| Formula | System | Theory | Remark | C_Q(¹⁷O) [MHz] | Quadrupolar asymmetry |
|---|---|---|---|---|---|
| amorphous InGaZnO4 quenched at 270 K/ps | O atom (bonded to 2 In, 1 Ga and 1 Zn; to 1 In, 1 Ga and 1 Zn without the defect; 2.70 Å from the defect) at interstitial H (charge -1; as H on metal; nearest metals In at 1.8 Å, In at 1.9 Å, In at 2.6 Å, Zn at 3.2 Å and In at 3.6 Å) | r²SCAN | such values missed their lab check; a learned potential made the glass; usually not the lowest form at this charge; the sign means little, as η is near 1 | 1.80 | 0.97 |